LAK with a full core hole on r2SCAN geometries run on low-density a-InGaZnO4 model with ρ = 4.75 g·cm⁻³, O atom (of those within 4 Å) whose 1s level changes most at an O vacancy (charge +2) (remark: such values missed their lab check; a learned potential made the glass; some sites aren't minima in HSE06; some sites include a lasting rearrangement of the glass) finished: shift of the onset of the O K-edge absorption (relative to the same atom without the defect, mean over the 3 sites where it's bonded to 3 In and 1 Zn) = -0.66 eV, shift of the onset of the O K-edge absorption (relative to the same atom without the defect, mean over the 6 sites where it's bonded to 1 In and 2 Ga) = -0.42 eV, shift of the onset of the O K-edge absorption (relative to the same atom without the defect, mean over the 5 sites where it's bonded to 1 In, 1 Ga and 1 Zn) = 0.16 eV, shift of the centroid of the O K-edge absorption (relative to the same atom without the defect, mean over 36 sites) = -0.10 eV, shift of the centroid of the O K-edge absorption (relative to the same atom without the defect, lowest of 36 sites) = -0.56 eV, shift of the centroid of the O K-edge absorption (relative to the same atom without the defect, highest of 36 sites) = 0.40 eV
r2SCAN with a full core hole run on amorphous In-Ga-Zn oxide (In:Ga:Zn = 3:2:1), O atom (neighbours Ga at 1.84 Å (which has 4 O), In at 2.12 Å (5 O), In at 2.21 Å (6 O); 2.47 Å from the defect) at an O vacancy (charge 0; the missing O was bonded to 2 In and 2 Ga; nearest metals Ga at 1.7 Å, Ga at 1.8 Å, In at 2.0 Å, In at 2.4 Å and In at 3.5 Å) (remark: such values missed their lab check; a learned potential made the glass; includes a lasting rearrangement of the glass) finished: shift of the onset of the O K-edge absorption (relative to the same atom without the defect) = -0.22 eV, shift of the centroid of the O K-edge absorption (relative to the same atom without the defect) = -0.32 eV